DFT results

Crystal  Symmetry  Theory  Result
La2Pd4Pt2B (lanthanum palladium platinum boride)  I4/mmm  DFT-r2SCAN  nearest-neighbour Pt–B distance 2.10 Å; nearest-neighbour Pd–B distance 2.25 Å; nearest-neighbour La–Pd distance 3.03 Å
intermetallic RuRh6Pt5  Immm  DFT-r2SCAN  nearest-neighbour Rh–Pt distance 2.67 Å; nearest-neighbour Ru–Rh distance 2.69 Å; Pt–Pt nearest-neighbor distance 2.71 Å
intermetallic Ti4Nb4Zn  I4/mmm  DFT-r2SCAN  nearest-neighbour Ti–Zn distance 2.78 Å; nearest-neighbour Ti–Nb distance 2.79 Å
Ca3Pd2Ge3 (calcium palladium germanide)  Cmcm  DFT-r2SCAN  nearest-neighbour Pd–Ge distance 2.54 Å; nearest-neighbour Ca–Ge distance 3.05 Å
MnTiTaO6 (manganese titanium tantalum oxide)  P42nm  r2SCAN+U  nearest-neighbour Ti–O distance 1.91 Å; nearest-neighbour Ta–O distance 1.95 Å; nearest-neighbour Mn–O distance 1.96 Å
Sr4Ge5Si2  P2/m  DFT-r2SCAN  Si–Si nearest-neighbor distance 2.34 Å; nearest-neighbour Ge–Si distance 2.44 Å; Ge–Ge nearest-neighbor distance 2.58 Å; nearest-neighbour Sr–Ge distance 3.23 Å
CsHoZnTe3 (cesium holmium zinc telluride)  Cmcm  r2SCAN+rVV10  nearest-neighbour Zn–Te distance 2.63 Å; nearest-neighbour Ho–Te distance 3.05 Å; nearest-neighbour Cs–Te distance 3.81 Å
Y2MnO2Se2  Cmc21  DFT-r2SCAN  nearest-neighbour Mn–O distance 1.99 Å; nearest-neighbour Y–O distance 2.20 Å; nearest-neighbour Mn–Se distance 2.46 Å; nearest-neighbour Y–Se distance 2.98 Å
intermetallic CrPd3Au  C2/c  DFT-r2SCAN  nearest-neighbour Cr–Pd distance 2.76 Å; Pd–Pd nearest-neighbor distance 2.77 Å; nearest-neighbour Pd–Au distance 2.78 Å
Ce2Sc2Si2O  I4/mmm  DFT-r2SCAN  nearest-neighbour Sc–O distance 2.14 Å; nearest-neighbour Ce–O distance 2.80 Å; nearest-neighbour Sc–Si distance 2.90 Å
intermetallic LaPtAu  Pmma  DFT-r2SCAN  Pt–Pt nearest-neighbor distance 2.73 Å; nearest-neighbour Pt–Au distance 2.83 Å; nearest-neighbour La–Pt distance 2.94 Å
Ni3AuAl2  P4/mmm  DFT-r2SCAN  nearest-neighbour Ni–Al distance 2.42 Å; nearest-neighbour Ni–Au distance 2.68 Å
Ti4GaPN2  P-6m2  DFT-r2SCAN  nearest-neighbour Ti–N distance 2.09 Å; nearest-neighbour Ti–P distance 2.47 Å; nearest-neighbour Ti–Ga distance 2.78 Å
PbNbF6 (lead niobium fluoride)  C2/m  DFT-r2SCAN  nearest-neighbour Nb–F distance 1.98 Å; nearest-neighbour Pb–F distance 2.46 Å
intermetallic TiCoAl2  Cmcm  DFT-r2SCAN  nearest-neighbour Ti–Co distance 2.35 Å; nearest-neighbour Co–Al distance 2.37 Å
intermetallic Ti4Ru5In  P4/mmm  DFT-r2SCAN  nearest-neighbour Ti–Ru distance 2.58 Å; nearest-neighbour Ru–In distance 2.81 Å
Fe4Ir2AlSi (iron iridium aluminum silicide)  P-4m2  DFT-r2SCAN  Fe–Fe nearest-neighbor distance 2.51 Å; nearest-neighbour Fe–Ir distance 2.51 Å; nearest-neighbour Ir–Si distance 2.51 Å; nearest-neighbour Fe–Al distance 2.55 Å
Li3LaSb2 (lithium lanthanum antimonide)  P-3m1  DFT-r2SCAN  nearest-neighbour Li–Sb distance 2.78 Å; Li–Li nearest-neighbor distance 2.88 Å; nearest-neighbour La–Sb distance 3.30 Å
Cs2NaAcCl6 (cesium sodium actinium chloride)  P21/c  r2SCAN+rVV10  nearest-neighbour Na–Cl distance 2.75 Å; nearest-neighbour Ac–Cl distance 2.86 Å; nearest-neighbour Cs–Cl distance 3.50 Å
PbSnV2O8 (lead tin vanadium oxide)  C2/m  DFT-r2SCAN  nearest-neighbour V–O distance 1.64 Å; nearest-neighbour Sn–O distance 2.03 Å; nearest-neighbour Pb–O distance 2.56 Å
NiInF6 (nickel indium fluoride)  P-1  r2SCAN+U  nearest-neighbour Ni–F distance 1.82 Å; nearest-neighbour In–F distance 2.03 Å
intermetallic ZrRhCuAl  F-43m  DFT-r2SCAN  nearest-neighbour Cu–Al distance 2.72 Å; nearest-neighbour Rh–Al distance 2.72 Å; nearest-neighbour Zr–Rh distance 2.72 Å
Sr2Pt3Sn4Ge (strontium platinum tin germanide)  P-4m2  DFT-r2SCAN  nearest-neighbour Pt–Sn distance 2.63 Å; nearest-neighbour Sn–Ge distance 2.75 Å; nearest-neighbour Sr–Pt distance 3.53 Å
Ba6PdSb2 (barium palladium antimonide)  P-62m  r2SCAN+rVV10  nearest-neighbour Ba–Pd distance 3.34 Å; nearest-neighbour Ba–Sb distance 3.51 Å